Calculated properties

With LC-ωPBE-D3(BJ)/SMD//B3LYP-D4, we obtain for the wet-etch reaction in which aqueous HF2⁻ breaks the Si-Si bond of silicon modeled as a Si(SiH3)F2-SiH3 cluster (1 M etchant, 6 more waters treated explicitly, associative channel) (remark: this method missed its lab check; the change with temperature is unreliable; rough, as its top isn't a saddle; B3LYP-D4 and ωB97M-V disagree, so the saddle may be misplaced) a log10 of the pseudo-first-order Eyring rate constant per bond in s⁻¹ at 80 °C and 1 mol/L etchant of 1.6.
With LC-ωPBE-D3(BJ)/SMD//B3LYP-D4, we obtain for the aqueous cleavage of the Ga-N bond of GaCl2(H2O)-NHGa(OH)2(H2O) (a cluster model of GaN) by H2O2 (keeping its O-O bond) (3 further explicit waters, etchant at 1 mol/L, a path on which the metal first binds the new group) (remark: this method missed its lab check; the change with temperature is unreliable; the metal has fewer neighbors than in many solids, so may react far more easily than its film; the metal may hold too few waters; ωB97M-V's barriers on metals are below measured ones; forms with a further bridge, which can be much lower, were left out) a log10 of the pseudo-first-order Eyring rate constant per bond in s⁻¹ at 80 °C and 1 mol/L etchant of -1.7.